Calculated properties

compound  symmetry  system  method  remark  vibrational energy ħω of P in the fixed host (lowest of three modes) [meV]  vibrational energy ħω of P in the fixed host (middle of three modes) [meV]  vibrational energy ħω of P in the fixed host (highest of three modes) [meV]
Pt  Fm-3m  interstitial P, most stable site, P next to 6 Pt  r2SCAN  run without spin, though r2SCAN would give the crystal moments  54  54  54
TiSi2  Fddd  P in an interstitial position, another low-energy configuration, substitutional P on the Si sublattice with the ejected Si left off-lattice, P with 5 Ti and 6 Si neighbors and 0.00 Å from the closest Si site of the perfect crystal  r2SCAN  -  29  30  38
MoN  Pnma  P in an interstitial position, most stable configuration, P on the site of a displaced N atom, 6 Mo and 7 N neighboring P, host N left off lattice positions  r2SCAN  -  55  57  60